langasite Ba₃Fe₃TaSi₂O₁₄ | r2SCAN | rigidity modulus: 40 GPa | Young's modulus of elasticity: 105 GPa
ZrCuSiAs-type LaMnAsO (space group P4/nmm) | r2SCAN | rigidity modulus: 43 GPa | Young's modulus of elasticity: 108 GPa
PtGeTe (space group P2₁3) | r2SCAN+rVV10 | rigidity modulus: 76 GPa | Young's modulus of elasticity: 191 GPa
AgGaSnS₄ (space group I4̄) | r2SCAN+rVV10 | rigidity modulus: 16 GPa | Young's modulus of elasticity: 43 GPa